1. amorphous In-Ga-O with In:Ga = 1:2, In atom (bonded to 6 O; 2.77 Å from the defect) at an O vacancy holding two H (charge 0; as two H on metals; the missing O was bonded to 1 In and 2 Ga; nearest metals Ga at 2.0 Å, Ga at 2.2 Å, In at 2.3 Å, Ga at 2.8 Å and Ga at 3.5 Å): HSE06 on r2SCAN geometries (remark: such values missed their lab check, which had only other elements; a learned potential made the glass) C_Q(¹¹⁵In) -214 MHz
2. zincblende InP [No. 216], C-Cd pair (C_P–Cd_In), charge -1, spin 1/2, about C3v symmetry, nucleus: In with 4 P at 2.55 to 2.57 Å, 6.57 Å from the atom with the most spin, mean of 3 alike: PBEsol on HSE06 geometries Voronoi spin population of the atom 0.006 electrons